Calculated properties

compound  space group  case  functional  remark  result
reaction Ru(hfac)2(CO)2* → Ru(hfac)2(CO)* + CO* on Ru(0001) precovered with 12.6 Si per nm²  -  1.59 nm² cell, hfac: hexafluoroacetylacetonate  RPBE//rev-vdW-DF2  the layer has a lower arrangement that the search missed; the surface itself rearranges; the search may have missed a lower arrangement of the layer  apparent activation energy relative to the gas-phase reactant 2.29 eV
thermal ALD cycle MoCl4 / purge / SiH4 / purge for Mo on Mo(111)  -  doses: 10 Pa for 2 s then 100 Pa for 10 s, with 5 s purges  a mean-field microkinetic model on optB88-vdW//rev-vdW-DF2 (worse than guessing on published processes)  this model missed its lab check; some by-products' volatility is assumed  bottom of the ALD process temperature window, scan of 50–400 °C 350 °C; highest temperature of the ALD window, scanned from 50 to 400 °C 400 °C
BaZrO3 in the perovskite structure with 1 Ga and 1 F substituting for Zr and O, respectively, per 8 f.u.  -  stress-free P4 cell, most stable ordering found, pseudocubic frame with a ≤ b ≤ c, single-domain state at 0 K, strain held fixed  r2SCAN+rVV10 with PBEsol's Born charges and ε∞  this method missed its lab check; functionals disagree on whether it's polar  mean static dielectric constant ε_0 40.5; zero-frequency relative permittivity along a 38.9; total (electronic + ionic) dielectric constant along b 38.9; c-axis static κ 43.6
monoclinic HfO2  P21/c  Sc on Hf's site next to W on Hf's site, charge -1, spin 1, about C1 symmetry, nucleus: Hf with 7 O at 2.04 to 2.24 Å, 3.41 Å from the atom with the most spin  HSE  hardly checked against measurements for such a metal; the isotropic part lacks core polarization  Hf-177 isotropic HFCC 5.55 MHz; axial part (A∥ − A_iso)/2 of the ¹⁷⁷Hf hyperfine tensor 0.20 MHz
amorphous In-Ga oxide (In:Ga = 2:1)  -  O atom (bonded to 3 In and 1 Ga; 3.78 Å from the defect) at an O vacancy holding one H (charge +1; as H on metal; the missing O was bonded to 4 In; nearest metals In at 2.0 Å, In at 2.2 Å, In at 2.3 Å, In at 2.6 Å and In at 3.6 Å)  r²SCAN  such values missed their lab check; a learned potential made the glass  ¹⁷O quadrupolar coupling constant C_Q -1.91 MHz; η (EFG) 0.13
gas-phase reaction HfI4 + H2O2 → Hf(OOH)I3 + HI  -  -  ωB97M-V//ωB97X-D3(BJ)  this method missed its lab check on transition metals' reaction enthalpies  ΔH_rxn at 298 K -21.1 kJ mol⁻¹; Gibbs free energy of the products relative to the reactants at 100 °C and 1 bar -23.5 kJ mol⁻¹; Gibbs free energy of the products relative to the reactants at 200 °C and 1 bar -24.5 kJ mol⁻¹; Gibbs free energy of the products relative to the reactants at 300 °C and 1 bar -25.8 kJ mol⁻¹; Gibbs free energy of the products relative to the reactants at 400 °C and 1 bar -27.2 kJ mol⁻¹
SiH3(NiPr2) on the clean wurtzite ZnO(10-10) surface  -  not dissociated, surface concentration 0.75E14 cm-2  r2SCAN+rVV10  at best metastable, as a reacted form is lower in r2SCAN+rVV10  shortest N-Zn bond length between adsorbate and surface 2.20 angstrom; maximum change in Si–N bond length upon adsorption 0.064 angstrom; maximum change in C–N bond length upon adsorption 0.054 angstrom; maximum change in Si–H bond length upon adsorption 0.018 angstrom
an O vacancy with added Cl near the interface of HfO2/SiO2 on Si(001)  -  0.1 Å into the amorphous SiO2 from interface 1, the upper (001) face of Si against SiO2  HISS  one site in one model; the passivant doesn't stay bonded at the defect; its depth differs with its charge; not checked against measurements  defect passivation energy with chemical potentials set by Cl2 molecules (Fermi energy at Si midgap, negative if exothermic) -2.67 eV; energy change on passivation by HCl, giving off 1/2 H2, with the Fermi level at the centre of the silicon band gap (negative if energy is released) -1.65 eV
diamond cubic elemental silicon  -  germanium-selenium pair (GeSi–SeSi), charge +1, spin 1/2, about C3v symmetry, nucleus: Se with 3 Si at 2.49 to 2.51 Å and 1 Ge at 2.66 Å, part of the defect, 2.66 Å from the atom with the most spin  DD-PBE0 on HSE06 geometries  probably depends on the cell's size; the isotropic part lacks core polarization  A_iso(⁷⁷Se) 1590 MHz; axial part b of the ⁷⁷Se hyperfine interaction (A∥ = a_iso + 2b) -1.50 MHz
amorphous 3:2:1 indium-gallium-zinc oxide  -  O atom (of a hydroxyl; neighbours Ga at 2.05 Å (which has 5 O), In at 2.25 Å (3 O), In at 2.28 Å (6 O); H at 1.021 Å; 1.02 Å from the defect) at interstitial H (charge -1; as a hydroxyl; nearest metals Ga at 2.3 Å, Ga at 2.5 Å, In at 2.6 Å, In at 3.1 Å and In at 3.2 Å)  r2SCAN ΔSCF  a learned potential made the glass; metals trap two of the electrons, and in HSE06 such forms are almost never as stable as charge +1; includes a lasting rearrangement of the glass; without the cell's charged background, about 0.2 eV higher per unit of positive charge  O 1s core-level shift (CLS) from the mean O binding energy in the pristine film 0.55 eV
alpha-aluminium oxide  R-3c  nickel in an interstitial position (Ni_i), charge +2, spin 1, about S6 symmetry, nucleus: Al with 6 O at 1.82 to 1.98 Å and 1 Ni at 2.24 Å, 2.24 Å from the atom with the most spin, mean of 2 alike  r2SCAN on HSE06 geometries  -  aluminum-27 nuclear quadrupole coupling eQV_zz/h -2.26 MHz; atomic spin population (Voronoi partitioning) -0.006 electrons
alpha-quartz GeO2  P3121  interstitial Si, with the pure elements as reservoirs  r2SCAN with HSE06 band edges  a lower state may be missing; an unsure finite-size correction; the guest may have taken a host atom's site; not checked against measurements  E_form (E_F at midgap) -2.25 eV